With DD-RSH-CAM, we obtain for a palladium interstitial in rhombohedral GeTe a nearest-neighbour Pd–Ge distance, charge state 0 of 2.54 angstrom.